DFT results

Q: What does r2SCAN ΔSCF give for an O atom (bonded to 4 Hf at 2.06 to 2.38 Å; 4.5 Å into the monoclinic HfO2(010) from the electrode's outer plane) in a stack of monoclinic HfO2(010) between TiN(001) electrodes with 7.5 more O per nm² (remark: atoms' shifts narrowly missed their lab check; one small model of the interface; the shift's zero is unsure by a few tenths of an eV)?
A: The O 1s peak shift towards higher binding energy from the average position in monoclinic HfO<sub>2</sub>(010) at 3 to 5.5 Å from the metal surface is 0.25 eV.

Task: estimate the r2SCAN meta-GGA result for a vacancy of Ge in diamond-cubic Ge [Fd-3m] (net spin 2 μB at charge -2 and 1 μB at charge -3) (remark: the spin is unsure; one charge would lose its carrier to a band; depends on the cell's size).
Answer: mass-weighted structural difference ΔQ = (Σ m<sub>i</sub> ΔR_i²)^½ between charge states -2 and -3 1.69 amu^½ Å and largest shift in atomic position between the relaxed -2 and -3 charge states 0.07 Å

Task: estimate the LAK on r2SCAN geometries result for a Ga atom (with a share of the trapped electrons; neighbours O at 1.83, 1.85 and 1.87 Å; nearest metal Ga at 2.56 Å; 1.56 Å from the defect) at an O vacancy (charge 0; the missing O was bonded to 1 In and 2 Ga; nearest metals Ga at 1.5 Å, Ga at 1.6 Å, In at 2.3 Å, Zn at 3.1 Å and Ga at 3.4 Å) in amorphous 1:1:2 indium-gallium-zinc oxide (remark: such values missed their lab check; a learned potential made the glass; the sign means little, as η is near 1).
Answer: nuclear quadrupole coupling constant C_Q of ⁷¹Ga -9.1 MHz and electric field gradient asymmetry parameter 0.97

Q: What does PBEsol on r2SCAN+rVV10 geometries give for rutile-structured TiO<sub>2</sub> with Ti-site co-substitution of 1 Al and 1 Sb per 16-f.u. supercell (lowest arrangement found, stress-free, space group Fmm2, the ideal rutile cell's axes a ≤ b) (remark: not checked against measurements)?
A: The average a-axis dynamical effective charge of aluminum is 3.77 e, the average Born effective charge of Al along the b axis is 3.77 e, the site-averaged BEC of Al along c is 3.74 e, the average a-axis dynamical effective charge of oxygen is -2.94 e, the average Born effective charge of O along the b axis is -2.94 e and the site-averaged BEC of O along c is -3.55 e.

Q: What does HSE06 on r2SCAN geometries give for an O atom (bonded to 3 In and 1 Ga; 3.65 Å from the defect) at an O vacancy holding one H (charge -1; as H on metal; the missing O was bonded to 4 In; nearest metals Ga at 1.7 Å, In at 1.7 Å, In at 1.8 Å, In at 3.2 Å and Zn at 3.6 Å) in amorphous 4:1:1 indium-gallium-zinc oxide (remark: such values missed their lab check; a learned potential made the glass; it may ionize in a larger cell; metals trap two of the electrons, and in HSE06 such forms are almost never as stable as charge +1)?
A: The ¹⁷O quadrupole coupling C_Q (eQV_zz/h) is 2.63 MHz.

Q: What does ωB97M-V/SMD//B3LYP-D4 give for the aqueous cleavage of the Ge-H bond of Ge(SiH3)F2-H (a cluster model of SiGe) by HF (3 further explicit waters, etchant at 1 mol/L, associative path) (remark: this method missed its lab check)?
A: The ΔE<sub>el</sub>(separated reactants → reactant complex) is -29.1 kJ mol⁻¹, the electronic energy of the first transition structure (Ge–F formation accompanied by H transfer) measured from the reactants at infinite separation is -26.8 kJ mol⁻¹, the electronic energy of the adduct intermediate relative to the separated reactants is -33.8 kJ mol⁻¹, the E<sub>el</sub>(TS2, Ge–H breaking and H transfer) − E<sub>el</sub>(separated reactants) is 73.8 kJ mol⁻¹ and the product complex (PC) electronic energy relative to infinitely separated reactants is -42.6 kJ mol⁻¹.

Task: estimate the r2SCAN+rVV10 result for a free-standing (110) film of 10 cation layers cut from rock salt (Fm-3m) MgO (2×2 cell, with 5 H2O taken up on each face per 50 Å² cell) (remark: not checked against measurements).
Answer: ECN of cation layer 1 from each surface, averaged over the two sides 5.8, ECN of cation layer 2 from each surface, averaged over the two sides 6.0, ECN of cation layer 3 from each surface, averaged over the two sides 6.0, ECN of cation layer 4 from each surface, averaged over the two sides 6.0 and ECN of cation layer 5 from each surface, averaged over the two sides 6.0

Task: estimate the CCSD(T)//ωB97X-D3(BJ) result for the gas-phase ion-pair formation e⁻ + Si(OH)2(OEt) → Si(OH)2⁺ + OEt⁻ + e⁻ (remark: not checked against measurements).
Answer: thermodynamic energy threshold E<sub>thr</sub> at 0 K 10.34 eV

Q: What does scalar-relativistic MP2 give for a two-atom system of uncharged S and Ti in free space (different orbitals for different spins, lowest state found) (remark: unlike r2SCAN's)?
A: The net number of unpaired electrons at 0.8 Å is 0.00, the net number of unpaired electrons at 1.1 Å is 0.00, the net number of unpaired electrons at 1.2 Å is 2, the net number of unpaired electrons at 1.3 Å is 0.00, the net number of unpaired electrons at 1.4 Å is 0.00 and the net number of unpaired electrons at 1.5 Å is 0.00.

Task: estimate the r2SCAN+rVV10 result for polar orthorhombic (Pca21) HfO2 with N on 1.56% of the anion sites and F on 1.56% of the anion sites (unstrained Hf<sub>32</sub>O<sub>62</sub>NF supercell).
Answer: mean static dielectric constant at fixed strain 20.8, ε<sub>11</sub>^S (static, a = long axis) 18.7, static dielectric constant along b at fixed strain 22.3 and static k value along the polar c axis at fixed strain 21.4

Q: What does r2SCAN meta-GGA give for Be<sub>Al</sub> in zinc blende aluminium arsenide (charge -1, Td symmetry, atom: the defect's Be, with 4 As as neighbours)?
A: The on-site force constant along the stiffest axis (all other atoms fixed) is 6.26 eV/Å², the on-site IFC (intermediate axis, other atoms fixed) is 6.25 eV/Å² and the minimum principal value of the onsite force-constant tensor Φ<sub>ii</sub> (all other atoms clamped) is 6.25 eV/Å².

Task: estimate the r2SCAN + T-matrix and Boltzmann transport result for C<sub>O</sub> in corundum (aluminum(III) oxide) (direction-averaged, q = -2, n<sub>def</sub> = 1e20 cm⁻³, carrier-phonon scattering not included) (remark: this method missed its lab check on dopants that give free carriers; the defect's scattering is probably a little low; the change in the bonds probably reaches beyond the atoms calculated).
Answer: lattice thermal conductivity suppression (1 − κ<sub>L</sub>/κ<sub>L</sub>,0) at 300 K 14 % and additional thermal resistivity at 300 K 4.1 m K/kW

Task: estimate the HISS result for an N dangling bond (back-bonded to two Si) near the nitrided SiO<sub>2</sub>/Si(110) interface (distance from interface 2 into the Si: 0.2 Å) (remark: one site in one model; the defect moves or rebonds away from this site; the same calculation in HSE06 failed its lab check).
Answer: thermodynamic transition level ε(+1/0) relative to the Si valence band maximum 0.67 eV

Task: estimate the B2GP-PLYP-D3(BJ)//ωB97X-D3(BJ) result for gaseous TaI3 (name: tantalum triiodide) (remark: not checked against measurements; a ground state's spin is unsure).
Answer: vertical IP 6.83 eV, AIE 6.78 eV and adiabatic electron affinity EA_ad 1.81 eV

Task: estimate the DD-r2SCAN result for Re on Al's site in wurtzite AlN [P63mc] (in its lowest form at each charge) (remark: not checked against measurements).
Answer: lowest principal elastic dipole moment at charge 0 (positive sign: defect expands the lattice) 0.7 eV, P<sub>2</sub> (q = 0), elastic dipole tensor eigenvalue with P<sub>1</sub> ≤ P<sub>2</sub> ≤ P<sub>3</sub> (positive for expansion) 9.1 eV and elastic dipole tensor, max. principal value (q = 0, > 0 for expansion) 9.1 eV

Q: What does r2SCAN+rVV10 give for one H2 molecule in hydrogenated amorphous carbon (a-C:H) with 36% H (modelled as C96H54) (at one cell's bottleneck, in a ring of 26 C atoms, centred 1.43 Å from the nearest atom of the undisturbed glass, closest contact H to H 1.68 Å, at the transition state) (remark: the glass is a bond-switching model)?
A: The q<sub>Bader</sub>(molecule) is -0.02 e, the bond distance within the molecule is 0.740 Å, the maximum atomic displacement of the glass is 0.48 Å and the distortion energy of the glass matrix is 0.15 eV.

Task: estimate the TASK result for cubic elemental tantalum [Im-3m, cubic] (remark: not checked against measurements).
Answer: resistivity–mean free path product, constant-λ approximation 4.41 ×10⁻¹⁶ Ω m²

Q: What does r2SCAN meta-GGA give for S<sub>O</sub> in monoclinic indium gallium zinc oxide [P2/m, monoclinic] (with an ordered cation distribution, O site with local environment 1 Ga + 3 In, mean neighbour distance 2.15 Å, net spin moment 1 μB when the charge is +1 and 0 μB when it is 0, in a metastable geometry when it is +1) (remark: one charge is never the lowest (negative U); one charge would lose its carrier to a band)?
A: The mass-weighted structural difference ΔQ = (Σ m<sub>i</sub> ΔR_i²)^½ between charge states +1 and 0 is 1.31 amu^½ Å and the largest shift in atomic position between the relaxed +1 and 0 charge states is 0.07 Å.

Q: What does optB88-vdW//r2SCAN+rVV10 give for tetrakis(dimethylamido)titanium adsorbed on Cu2O(100) with 5.6 bridging OH per nm² (a model of copper's native oxide) (1.43 nm² cell) (remark: not checked against measurements)?
A: The molecular ΔE<sub>ads</sub> (negative for binding) is -1.19 eV.

Task: estimate the r2SCAN+rVV10//rev-vdW-DF2 result for the RuCl(CO)<sub>3</sub>* → RuCl(CO)<sub>2</sub>* + CO* step on ruthenium/silicon-terminated CsCl-type RuSi(110) (remark: this method puts whole depositions too far uphill).
Answer: ΔE<sub>r</sub> (each adsorbed species calculated separately) -0.52 eV

Task: estimate the PBEsol + Landauer transport result for Al at the (11-21)[1-100] symmetric tilt boundary in hexagonal close-packed Ru (substitutional (Ru replaced), solute loading 4.77 atoms per nm²) (remark: the same calculation in r2SCAN missed its lab check on pure metals' clean boundaries; the solute changed the boundary's structure; may not be converged).
Answer: excess specific resistance relative to the clean boundary 0.266 fΩ m², specific resistance 0.663 fΩ m², ⟨R⟩, average electron reflection probability 50.9 % and Landauer G/A 0.7679 ×10¹⁵ S/m²

Q: What does HSE06 hybrid DFT give for hexagonal dihafnium sulfide [P6<sub>3</sub>/mmc, hexagonal] (structure optimized with r2SCAN)?
A: The resistivity–mean free path product for transport along a, constant-λ approximation is 26.3 ×10⁻¹⁶ Ω m², the resistivity–mean free path product for transport along c, constant-λ approximation is 28.8 ×10⁻¹⁶ Ω m² and the constant-mean-free-path ρλ (harmonic mean over the three principal axes) is 27.0 ×10⁻¹⁶ Ω m².

Q: What does ωB97X-D3(BJ) give for gaseous SiH2F⁺ (singlet, cation of: fluorosilyl radical)?
A: The distance between the central Si atom and a coordinating H atom is 1.464 Å, the Si–F distance is 1.541 Å, the F-Si-H bond angle is 116 ° and the H-Si-H bond angle is 128 °.

Task: estimate the HSE06-D3(BJ)//r2SCAN+rVV10 result for the reaction H* + H* → H2(g) (recombinative desorption) at facing atoms of two dimer rows (Si-H and Si-H) on H-covered Si(001)-2×1 (2.36 nm² cell) (remark: not checked against measurements).
Answer: reaction energy ΔE<sub>r</sub> to the isolated products 2.36 eV, E<sub>rxn</sub>, adsorbed final state, no desorption 2.29 eV and desorption energy of the gaseous product 0.07 eV